DFT results

Within GGA-PBEsol, FePdSb [P4/nmm] (UUDD spin arrangement) is found to have a ⟨dNN⟩ of 2.694 Å.